Calculations on AcMgSnH (space group P3m1) with r²SCAN+rVV10 yield a volume of 22.8 Å³/atom. Calculations on RbIr4Si3 (space group P4/mmm) (wavelength: 633, thickness: 10) with r²SCAN, for the best-conducting or the mean polarisation yield an energy of the lowest plasmon for the best-conducting or the mean polarisation of 16.92 eV. With DFT (r2SCAN), we obtain for tetragonal ZnNi(CN)4 (space group P42/mmc, no. 131) a density of 1.06 g/cm³, an energy above competing phases of 253 meV/atom and a cohesive energy of 5.39 eV/atom. Calculations on SrCaSn2O6 (space group R3) with hybrid DFT (HSE06) yield a theoretical least direct gap of 4.97 eV, a density of 5.49 g/cm³ and an energy above competing phases of 25 meV/atom. With DFT (r2SCAN), we obtain for Ru4SnB2 (space group I4/mcm) a density of 9.46 g/cm³, a cohesive energy of 5.87 eV/atom and a states at Fermi level of 0.751 per eV per atom. With DFT-LDA, we obtain for tetragonal Ca2Sc2Pb2O (space group I4/mmm, no. 139) a formation energy of -1.49 eV/atom. With r²SCAN+rVV10, we obtain for tetragonal BaSrSn (space group P4/nmm, no. 129) a magnetic moment of 0.00 μB/atom. With DFT (r2SCAN), we obtain for poyarkovite (Hg3OCl) a static dielectric constant of 19.2. Calculations on orthorhombic EuCl5 (space group Cmmm, no. 65) with r²SCAN+rVV10 yield a density of 3.31 g/cm³, an energy above competing phases of 114 meV/atom, a cohesive energy of 3.05 eV/atom and a states at Fermi level of 1.05 per eV per atom. Calculations on tetragonal Li4CuCl5 (space group I4/mmm, no. 139) with r²SCAN+rVV10 (remark: or more) yield a hole mass in the heaviest direction of 50 mₑ. Calculations on rhombohedral YBr3 (space group R-3, no. 148) with r²SCAN+rVV10 yield a highest vibration at Γ, without the longitudinal shift of 222 cm⁻¹, a strongest Raman line between 120 and 400 cm⁻¹ of 160 cm⁻¹, a scattering efficiency of the strongest Raman line between 120 and 400 cm⁻¹ of 204.4 10⁻⁹ per cm and steradian, a scattering efficiency of all the Raman lines between 120 and 400 cm⁻¹, longitudinal ones aside of 255.5 10⁻⁹ per cm and steradian and a share of the strongest Raman line between 120 and 400 cm⁻¹ in the spectrum's area of 46 %. Calculations on orthorhombic Y2Ru3Si5 (space group Ibam, no. 72) with DFT (PBEsol) yield a mean linear thermal expansion at 300 K in the full quasi-harmonic approximation by PBEsol of 8.0 10⁻⁶/K and a share of the other modes' expansion at 300 K that stiffening modes cancel, by PBEsol of 0.0 %. With DFT (r2SCAN), we obtain for rhombohedral Cu2CoRhO4 (space group R-3m, no. 166) a formation energy of -0.92 eV/atom. Calculations on rhombohedral Lu2SiI2 (space group R-3m, no. 166) with rev-vdW-DF2 yield a formation energy of -1.08 eV/atom. With DFT (r2SCAN), we obtain for orthorhombic Rb2SnO3 (space group Cmcm, no. 63) a formation energy of -1.76 eV/atom. Calculations on orthorhombic InPoBr (space group Pmmn, no. 59) with DFT (r2SCAN) yield a formation energy of -0.51 eV/atom. With HSE06+D3, we obtain for orthorhombic Zn2SeBr2 (space group Cmc21, no. 36) a formation energy of -0.92 eV/atom. With DFT (r2SCAN), we obtain for Ir2ZnGe3 (space group Pn-3m) a density of 10.91 g/cm³, an energy above competing phases of 88 meV/atom, a cohesive energy of 4.76 eV/atom and a states at Fermi level of 0.45 per eV per atom. Calculations on SrGe2O (space group P63mc) with DFT (r2SCAN) yield a volume of 21.2 Å³/atom. With r²SCAN+U, we obtain for rhombohedral RbK2CoF6 (space group R-3m, no. 166) (spin-restricted) a density of 3.16 g/cm³. With phonons alone in PBEsol, at 300 K, we obtain for rhombohedral Na2Ca2N (space group R-3m, no. 166) a mean free path of electrons at 300 K of 26.4 nm. With r²SCAN+rVV10, we obtain for tetragonal Ba2ReO5(CN) (space group P4mm, no. 99) (remark: without LO-TO splitting) a highest zone-center phonon of 2073 cm-1. With r²SCAN+rVV10, we obtain for monoclinic Li4Zn7Sn3P10 (space group C2, no. 5) a magnetic moment of 0.00 μB/atom. With DFT (PBE), we obtain for cubic ScRhZn2 (space group Fm-3m, no. 225) a magnetic moment of 0.00 μB/atom. Calculations on trigonal CaBeAsI (space group P-3m1, no. 164) with rev-vdW-DF2 yield a magnetic moment of 0.00 μB/atom. Calculations on trigonal NaTm2PS2 (space group P-3m1, no. 164) (temperature: 300) with Boltzmann equation in PET-OMat, on a structure that the potential relaxed and DFT didn't yield a mean lattice thermal conductivity at 300 K by the Boltzmann equation in a learned potential of 4.55 W/(m K), a lattice thermal conductivity in its best direction at 300 K by the Boltzmann equation in a learned potential of 6.00 W/(m K), a lattice thermal conductivity in its worst direction at 300 K by the Boltzmann equation in a learned potential of 1.66 W/(m K), a ratio of the best direction's lattice thermal conductivity to the worst's at 300 K by the Boltzmann equation in a learned potential of 3.61, a mean lattice thermal conductivity with one isotope of each element at 300 K by the Boltzmann equation in a learned potential of 4.57 W/(m K) and a mean width of the phonons, as a share of their frequency, at 300 K by the Boltzmann equation in a learned potential of 1.5 %. Calculations on rhombohedral Hf3ZrO4Se4 (space group R3, no. 146) with r²SCAN with independent particles and HSE06's gap, at long wavelengths yield a long-wave birefringence by independent particles of 0.014 and a long-wave refractive index by independent particles of 2.69. Calculations on rhombohedral ZrTiN2 (space group R-3m, no. 166) with DFT (r2SCAN) yield a density of 6.43 g/cm³, an energy above competing phases of 52 meV/atom, a cohesive energy of 6.88 eV/atom and a states at Fermi level of 0.39 per eV per atom. Calculations on rhombohedral ScRh3Si7 (space group R-3c, no. 167) with r²SCAN, for the best-conducting or the mean polarisation (remark: above a zero of ε1 at 0.32 eV that is too damped to count) yield an energy of the lowest plasmon for the best-conducting or the mean polarisation of 20.55 eV. Calculations on Cs2SrP6 (space group P6/m) (start: r²SCAN) with GW (G0W0@r²SCAN) yield a theoretical band gap of 1.77 eV. Calculations on tetragonal YPd2B2C (space group I4/mmm, no. 139) with DFT (r2SCAN) yield a density of 7.33 g/cm³, an energy above competing phases of 64 meV/atom, a cohesive energy of 5.94 eV/atom and a states at Fermi level of 0.47 per eV per atom. Calculations on WO3 (space group R3) with G0W0@r²SCAN yield a theoretical excess of the least direct gap over the band gap by G0W0, before the exciton of 0.00 eV.